Formula  Space group  Case  Theory  Remark  Result
Mo2CuC  P63/mmc  -  MS-B86bl  -  volume per atom 12.8 Å^3/atom
RbInSbH  P3m1  -  WC  -  calculated minimum direct band gap 0.653 eV
KSePS  Cc  -  PBEsol  -  relative permittivity ε_r (electronic contribution, averaged over directions) 5.155; long-wavelength index of refraction (isotropic average) 2.270
TaRhCo4  F-43m  -  r2SCAN  doubtful; without LO-TO splitting  highest Γ-point phonon frequency 352 cm⁻¹
TiTaPtAl3  Amm2  -  LDA  -  volume per atom 15.0 Å^3/atom
LaCu2Ga3  P6/mmm  +1.6% biaxial strain in the (10-10) plane  PET-OMat-S (machine-learned potential)  -  volume per atom 18.0 Å^3/atom
CaLa2PtN  P4/mmm  -  PBEsol  -  calculated bandgap 0.00 eV
BaMg2Sb2  I4/mmm  -  PBEsol  -  incompressibility 37 GPa
Ni6Zn2N  Fm-3m  -  rev-vdW-DF2  -  volume per atom 10.7 Å^3/atom
NaIn2GaBr4  P2/m  on the lattice of NaIn2GaI4  OFR2  -  calculated minimum direct band gap 1.876 eV
CaHg4S3Te2  R3m  -  PBEsol  -  volume per atom 29.9 Å^3/atom
PbSnZn2Te4  C2/m  -  LDA  doubtful: it includes the strain energy of another functional's geometry  formation energy per atom -0.18 eV per atom